Calculated properties

Lu<sub>2</sub>Ni<sub>2</sub>In intermetallic in #65 | r2SCAN | first-neighbor distance r(Ni–Ni): 2.40 angstrom | NN Lu–Ni separation: 2.74 angstrom | NN Ni–In separation: 2.77 angstrom
Ni<sub>2</sub>RhSb (nickel rhodium antimonide) in #119 | r2SCAN | first-neighbor distance r(Ni–Ni): 2.65 angstrom | NN Ni–Rh separation: 2.65 angstrom | NN Ni–Sb separation: 2.65 angstrom
La12InSi6 in Im-3 | r2SCAN | first-neighbor distance r(Si–Si): 2.35 angstrom | NN La–Si separation: 3.00 angstrom | NN La–In separation: 3.74 angstrom
Zr<sub>3</sub>Fe<sub>2</sub>Si<sub>4</sub> (zirconium iron silicide) in #12 | r2SCAN | NN Fe–Si separation: 2.26 angstrom | NN Zr–Si separation: 2.75 angstrom
Ir2Te3 in R-3c | r2SCAN | NN Ir–Te separation: 2.64 angstrom
K3Na(NO3)2 in P-3m1 | r2SCAN | NN N–O separation: 1.33 angstrom | NN Na–O separation: 2.39 angstrom | NN K–O separation: 2.72 angstrom
RbK3(NO3)4 in R32 | r2SCAN | NN N–O separation: 1.25 angstrom | NN K–O separation: 2.70 angstrom | NN Rb–O separation: 2.88 angstrom
K<sub>5</sub>V<sub>3</sub>F<sub>14</sub> (potassium vanadium fluoride) in #66 | r2SCAN+U | NN V–F separation: 1.91 angstrom | NN K–F separation: 2.55 angstrom
GaLuTeO<sub>6</sub> in #149 | r2SCAN | NN Te–O separation: 1.93 angstrom | NN Ga–O separation: 1.98 angstrom | NN Lu–O separation: 2.25 angstrom
C<sub>4</sub>H<sub>6</sub>PtS<sub>6</sub> in #14 | r2SCAN+rVV10 | NN C–H separation: 1.09 angstrom | first-neighbor distance r(C–C): 1.50 angstrom | NN C–S separation: 1.67 angstrom | first-neighbor distance r(S–S): 2.05 angstrom | NN Pt–S separation: 2.28 angstrom
Y<sub>6</sub>PS<sub>5</sub> in #12 | r2SCAN | NN Y–P separation: 2.72 angstrom | NN Y–S separation: 2.77 angstrom
Re<sub>3</sub>Fe<sub>2</sub> intermetallic in #213 | r2SCAN | first-neighbor distance r(Fe–Fe): 2.42 angstrom | NN Re–Fe separation: 2.61 angstrom
CsSrFeF<sub>6</sub> (cesium strontium iron fluoride) in #74 | r2SCAN+U | NN Fe–F separation: 1.92 angstrom | NN Sr–F separation: 2.35 angstrom | NN Cs–F separation: 2.97 angstrom
InVF3 in Pm-3m | r2SCAN+U | NN V–F separation: 2.09 angstrom | NN In–F separation: 2.96 angstrom
MgIn<sub>19</sub> intermetallic in #123 | r2SCAN | first-neighbor distance r(In–In): 3.25 angstrom | NN Mg–In separation: 3.25 angstrom
Ca<sub>2</sub>Pt<sub>3</sub>Ge (calcium platinum germanide) in #166 | r2SCAN | NN Pt–Ge separation: 2.61 angstrom | NN Ca–Pt separation: 3.03 angstrom
ThPt2Ge2 in P4/nmm | r2SCAN | NN Pt–Ge separation: 2.45 angstrom | NN Th–Pt separation: 3.28 angstrom
Ta<sub>3</sub>CoAl<sub>2</sub>N (tantalum cobalt aluminum nitride) in #227 | r2SCAN | NN Ta–N separation: 2.16 angstrom | NN Co–Al separation: 2.48 angstrom
BaTe (barium monotelluride) in #194 | r2SCAN+rVV10 | NN Ba–Te separation: 3.51 angstrom
6H-Ru<sub>2</sub>FeBa<sub>3</sub>O<sub>9</sub> | r2SCAN+U | NN Ru–O separation: 1.94 angstrom | NN Fe–O separation: 2.04 angstrom | NN Ba–O separation: 2.87 angstrom
Li2HgGeF8 in C2/m | r2SCAN | NN Ge–F separation: 1.78 angstrom | NN Li–F separation: 1.97 angstrom | NN Hg–F separation: 2.06 angstrom
Rb<sub>2</sub>PuF<sub>7</sub> (rubidium plutonium fluoride) in #15 | r2SCAN | NN Pu–F separation: 2.12 angstrom | NN Rb–F separation: 2.79 angstrom
Ca<sub>2</sub>Zn<sub>3</sub> intermetallic in #71 | r2SCAN | first-neighbor distance r(Zn–Zn): 2.60 angstrom | NN Ca–Zn separation: 3.16 angstrom
MnIr<sub>4</sub>Al<sub>5</sub> intermetallic in #123 | r2SCAN | NN Ir–Al separation: 2.57 angstrom | NN Mn–Al separation: 2.64 angstrom